[r2SCAN] tetragonal LiBa2GaP2H2 (space group P-4m2): cell volume per atom = 20 A^3/atom
[G0W0@r2SCAN] monoclinic Ca2TiNbO6 (space group P2_1/c): Fermi-level band narrowing in r2SCAN-based single-shot GW = 11 %, occupied bandwidth from G₀W₀ on top of r²SCAN = 0.50 eV, G_0W_0(r²SCAN) QP spectral weight Z at the Fermi energy = 0.56
[LDA] cubic MgPdF6 (space group Pn-3): elastic shear modulus = 29 GPa, tensile modulus = 74 GPa
[r2SCAN+rVV10] Pd2Pb5Te2 (space group R-3m): density = 9.74 g/cm³, signed distance to the hull of all other phases (positive above) = 132 meV/atom, E_coh = 3.47 eV/atom, total density of states (TDOS) at EF = 0.42 per eV per atom
[r2SCAN] orthorhombic SrCaSnSi2 (space group Pnma): density = 3.99 g/cm³, signed distance to the hull of all other phases (positive above) = 118 meV/atom, E_coh = 3.75 eV/atom, total density of states (TDOS) at EF = 0.34 per eV per atom
[r2SCAN, for one domain at 0 K] wurtzite LaN (space group P63mc): unsigned longitudinal piezoelectric modulus d in the c direction = 82.8 pC/N
[r2SCAN] orthorhombic TaTcSi (space group Pnma): E_form = -0.5 eV/atom
[r2SCAN] Ti2CoCuSn2 (space group P-4m2): elastic shear modulus = 70 GPa, tensile modulus = 178 GPa
[Boltzmann equation in r2SCAN] trigonal Ta2V4O9 (space group P-3c1), temperature: 300: mean relative phonon linewidth at 300 K (BTE, r2SCAN) = 1.12 %, r2SCAN BTE coherent share of κ_lat at 300 K = 2.61 %
[r2SCAN+U] monoclinic K7Ba5Cu7O12 (space group Cm): E_form = -1.7 eV/atom
[HSE06] rhombohedral CsGe7P15 (space group R3m): computed energy gap = 1.4 eV
[r2SCAN] Na3YBr6 (space group P21/c): density = 3.58 g/cm³, signed distance to the hull of all other phases (positive above) = 11 meV/atom, E_coh = 3.47 eV/atom